α-quartz GeO2, Au_{Ge} by r2SCAN with HSE06 band edges => zero-phonon line energy E_ZPL for capture of an electron by the defect with charge 0 2.89 eV, relaxation energy E_rel (electron capture, initial charge 0) 0.74 eV, avg. phonon energy (e⁻ capture at q = 0) 73 meV, lower bound on the Huang–Rhys factor S for electron capture in charge state 0 10.2, classical energy barrier to non-radiative electron capture by the defect in charge state 0 1.57 eV, emission bandwidth at room temperature for electron capture by a center of charge 0 0.58 eV
bare HfO2(-111) in the monoclinic phase, reaction SiH3* → SiH2* + H* (further dissociation; following SiH3(NiPr2) → SiH3* + NiPr2*; the grafted Si is bonded to one O of the surface), 1.31 nm² surface cell by r2SCAN+rVV10 => length of the newly formed H–Hf bond in the product 1.92 Å, length of the newly formed Si–O bond in the product 1.67 Å
bond scission in WO2Cl2* giving WOCl2* + O* on Si-terminated tetragonal WSi2(112) after adsorption of an additional 14.5 Si atoms nm⁻², 1.24 nm² surface supercell by RPBE//rev-vdW-DF2 (remark: the surface itself rearranges; the saddle has no imaginary mode on a rigid slab; the search may have missed a lower arrangement of the layer; the saddle is mainly another motion than the bond's breaking) => activation energy from the adsorbed reactant 0.98 eV
ZnSe (F-43m) with P replacing 3.12% of the Se atoms (6.9×10²⁰ cm⁻³), without spin-orbit coupling, periodic arrangement of neutral dopant atoms, undoped bulk r2SCAN cell dimensions by LAK on r2SCAN geometries (remark: not checked against measurements) => rigid-band E_V − E_F of the undoped host at the same hole density 0.141 eV, rigid-band density of states at the Fermi level of the undoped host at the same hole concentration 7.4e+21 per eV per cm³